Simulation summary

According to DFT (r2SCAN), a neutral S-site vacancy (v_{S}) (site 1 of 3) in La3VAlS7 (space group P6_3, #173) (24-atom cell, from the pure elements) (remark: not the ground state) has a formation energy of 4.39 eV.
At the r²SCAN+D3(BJ)-ATM level, a substitutional Pt impurity (PtAu) (site 2 of 2) in Au (space group C2/m, #12) (1 in 27) (remark: doubtful) shows a density of states within about 0.4 eV of the Fermi level of 0.240 states/eV per atom.
According to DFT-PBEsol, Cs2NaLiTeSe (space group I2_12_12_1, #24) has a mean distance from Se to its 4 nearest neighbours of 2.834 Å.
At the DFT (r2SCAN) level, a Ru substitutional on Pt (RuPt) (11-fold site) in Pt2Si (space group P31m, #157) (1 in 18) shows a substitution energy of 0.47 eV.
At the hybrid DFT (HSE06) level, neutral antisite Zr on the Pd sublattice (ZrPd) in Zr2PtPdCu2In2 (space group P-4m2, #115) (32-atom cell, from the pure elements) (remark: doubtful: it includes the strain energy of another functional's geometry) shows a formation energy of 3.74 eV.
At the DFT (LDA) level, a Zr substitutional on Ru (ZrRu) in rutile-type RuO2 (12.5% Zr) shows a density of states within about 0.4 eV of the Fermi level of 0.666 states/eV per atom.
According to AM05, Ge7Si (space group P-4m2, #115) has a computed gap between filled and empty levels of 0.176 eV.
At the PBEsol+DMFT level, La2NiTiO6 (space group P2_1/c, #14) shows a largest lasting moment of a d shell in the paramagnet of 1.849 μB and a largest instantaneous moment of a d shell of 1.896 μB.
At the r²SCAN+D3(BJ) level, neutral antisite Al on the In sublattice (AlIn) in InAlS3 (space group C2/m, #12) (30-atom cell) shows a mean outward shift of the defect site's first shell of neighbours of -0.172 Å and a largest shift of a host atom of 0.247 Å.
According to DFT-PBEsol, Hf4Zr8AgAu3 (space group I4/mmm) has a volume of 20.6 Å³/atom.
According to hybrid DFT (HSE06), a Si substitutional on C (SiC) in Ti3ZnCN (space group P-3m1, #164) (1 in 8) has a substitution energy of 4.05 eV.
At the hybrid DFT (HSE06) level, the TiAuZn2(110) surface (space group F-43m, #216) (4.4 Å film) shows a work function of 4.26 eV.
At the DFT (r2SCAN) level, a Mg substitutional on In (MgIn) (site 1 of 5) in Ba2AgIn7 (space group C222, #21) (1 in 21) shows a density of states within about 0.4 eV of the Fermi level of 0.374 states/eV per atom.
According to vdW-DF-C09, Y3IrAu2In3 (space group P-62m, #189) has a density of states within about 0.2 eV of the Fermi level of 0.699 states/eV per atom.
According to r²SCAN-L, Cd substituting for Ga in Y2Zn4GaAl3 (space group P-4m2) (1 in 4) (remark: doubtful: it includes the strain energy of another functional's geometry) has a substitution energy of 0.48 eV.
At the DFT (r2SCAN) level, Sc4Ru3Fe (space group I4/mmm, #139) shows a lattice constant a of 4.594 Å, a lattice constant c of 12.53 Å, a density of 6.768 g/cm³, a mean distance to the nearest neighbour of 2.749 Å and a shortest distance between two atoms of 2.735 Å.